Computed values

O6 Sc1 Y3 [R-3, rhombohedral], Zn substitutional on Sc (site 1 of 2), 1 of 4 replaced
functional: r²SCAN
net magnetic moment of the simulation cell (spin only): 1 μB
maximum site-projected spin moment: 0.132 μB

I4 Mn1 [P-1, triclinic], vanadium substitutional on Mn, 1 of 6 replaced
functional: r2SCAN+rVV10
remark: doubtful: the moment doesn't fit the electron count, so bands are partly filled on this k-mesh
net magnetic moment of the simulation cell (spin only): 16.25 μB
maximum site-projected spin moment: 3.795 μB

Cs1 F3 Ni1 [R3m, rhombohedral], neutral Cs vacancy (site 1 of 2), supercell size: 30 atoms
functional: r²SCAN
remark: doubtful: the moment doesn't fit the electron count, so bands are partly filled on this k-mesh
net magnetic moment of the simulation cell (spin only): 4.714 μB
maximum site-projected spin moment: 1.891 μB

K2NiF4-type Ba2ZrO4, Gd substitutional on Ba, 1 of 10 replaced
functional: PBEsol
remark: doubtful
net magnetic moment of the simulation cell (spin only): 6.888 μB
maximum site-projected spin moment: 6.740 μB

stannite Cu2HgSiTe4 [I-42m], Mo substituting for Si, 1 in 5
functional: HSE06
net magnetic moment of the simulation cell (spin only): 2 μB
maximum site-projected spin moment: 1.671 μB

Pb7F12Cl2 [P-6], neutral F vacancy (1-fold site), 42-atom cell
functional: r²SCAN
net magnetic moment of the simulation cell (spin only): 1 μB
maximum site-projected spin moment: 0.120 μB

rutile GeO2, Nb substitutional on Ge, 1 of 8 replaced
functional: optB86b-vdW
net magnetic moment of the simulation cell (spin only): 0.969 μB
maximum site-projected spin moment: 0.688 μB

Rb2PdH6 [Fm-3m], neutral H vacancy, 36-atom cell
functional: MS-B86bl
net magnetic moment of the simulation cell (spin only): 0.999 μB
maximum site-projected spin moment: 0.347 μB